Calculations on Rh₅ZnIn₄ (P4/mmm) with r2SCAN yield an imaginary part of the interband dielectric function at 0.5 eV of 23, an imaginary part of the interband dielectric function at 0.75 eV of 26, an imaginary part of the interband dielectric function at 1 eV of 24, an imaginary part of the interband dielectric function at 1.25 eV of 22, an imaginary part of the interband dielectric function at 1.5 eV of 20 and an imaginary part of the interband dielectric function at 2 eV of 19. With r2SCAN, we obtain for SrMg3 (Fm-3m) an imaginary part of the interband dielectric function at 0.5 eV of 50, an imaginary part of the interband dielectric function at 0.75 eV of 42, an imaginary part of the interband dielectric function at 1 eV of 32, an imaginary part of the interband dielectric function at 1.25 eV of 25, an imaginary part of the interband dielectric function at 1.5 eV of 24 and an imaginary part of the interband dielectric function at 2 eV of 20. Calculations on Rh4Zn3Ge (P4/mmm) with r2SCAN yield an imaginary part of the interband dielectric function at 3 eV of 12 and an imaginary part of the interband dielectric function at 5 eV of 4.6. With r2SCAN, we obtain for Sc₂Pt₂Sn (C2/c) an imaginary part of the interband dielectric function at 0.5 eV of 54, an imaginary part of the interband dielectric function at 0.75 eV of 47, an imaginary part of the interband dielectric function at 1 eV of 39, an imaginary part of the interband dielectric function at 1.25 eV of 27, an imaginary part of the interband dielectric function at 1.5 eV of 20 and an imaginary part of the interband dielectric function at 2 eV of 18. With r2SCAN, we obtain for ScPd₂In₃ (Pmc2₁) an imaginary part of the interband dielectric function at 0.5 eV of 64, an imaginary part of the interband dielectric function at 0.75 eV of 56, an imaginary part of the interband dielectric function at 1 eV of 51, an imaginary part of the interband dielectric function at 1.25 eV of 44, an imaginary part of the interband dielectric function at 1.5 eV of 39 and an imaginary part of the interband dielectric function at 2 eV of 25. With r2SCAN, we obtain for Pd₃Zn₂ (P4/mmm) an imaginary part of the interband dielectric function at 0.5 eV of 57, an imaginary part of the interband dielectric function at 0.75 eV of 44, an imaginary part of the interband dielectric function at 1 eV of 31, an imaginary part of the interband dielectric function at 1.25 eV of 20, an imaginary part of the interband dielectric function at 1.5 eV of 16 and an imaginary part of the interband dielectric function at 2 eV of 13. With r2SCAN, we obtain for Hf3Pt12Al (P4/mmm) an imaginary part of the interband dielectric function at 0.5 eV of 22, an imaginary part of the interband dielectric function at 0.75 eV of 17, an imaginary part of the interband dielectric function at 1 eV of 16, an imaginary part of the interband dielectric function at 1.25 eV of 19, an imaginary part of the interband dielectric function at 1.5 eV of 22 and an imaginary part of the interband dielectric function at 2 eV of 39. With r2SCAN, we obtain for Zr₄AuC₂As (P6̄m2) an imaginary part of the interband dielectric function at 3 eV of 15 and an imaginary part of the interband dielectric function at 5 eV of 8.2. Calculations on MgGa₅ (C2/m) with r2SCAN yield an imaginary part of the interband dielectric function at 3 eV of 7.8 and an imaginary part of the interband dielectric function at 5 eV of 1.7. With r2SCAN, we obtain for Ti₂MnGa₂ (P4/mbm) an imaginary part of the interband dielectric function at 3 eV of 13 and an imaginary part of the interband dielectric function at 5 eV of 7.4. Calculations on Sc2Zr2CBi2 (I4/mmm) with r2SCAN yield an imaginary part of the interband dielectric function at 3 eV of 11 and an imaginary part of the interband dielectric function at 5 eV of 10. With r²SCAN+rVV10, we obtain for Sr2YZrAs4 (P2/m) an imaginary part of the interband dielectric function at 0.5 eV of 16, an imaginary part of the interband dielectric function at 0.75 eV of 15, an imaginary part of the interband dielectric function at 1 eV of 11, an imaginary part of the interband dielectric function at 1.25 eV of 13, an imaginary part of the interband dielectric function at 1.5 eV of 11 and an imaginary part of the interband dielectric function at 2 eV of 9.4.